rhombohedral LiCa2AgCl6 (R3, No. 146), at 0.5 gigapascals
functional: HSE06+BSE
binding energy E_bind of the lowest momentum-direct exciton: 1.379 eV
lowest bright exciton energy: 4.566 eV
reflectance R at λ = 589 nm: 9.118 %
refractive index at a wavelength of 589 nm: 1.865

Ni5GaP (P4/mmm), on the lattice of Pd5GaP
functional: MACE-MPA-0 (machine-learned potential)
elastic stiffness constant C44: 21.33 GPa
Poisson's ratio (Voigt–Reuss–Hill average): 0.096
longitudinal sound velocity v_l (polycrystalline): 2.779 km/s
polycrystalline transverse sound velocity: 1.857 km/s
Debye characteristic temperature from elastic data: 244.2 K

tetragonal Mn2CoGe (P4/mmm, No. 123), under biaxial strain of +3% in the (001) plane, other dimensions fixed
functional: DFT-PBEsol
remark: doubtful
MAE per atom (> 0 for easy axis): 0.120 meV atom⁻¹
magneto-crystalline anisotropy energy (MAE) per volume (positive values favour an easy axis): 1.565 MJ/m³

monoclinic IrCo2AgAl4 (C2/m, No. 12), chemically ordered, C2/m
functional: BEEF-vdW
D(E) averaged from about 0.4 eV below to about 0.4 eV above E_F: 0.459 states/eV per atom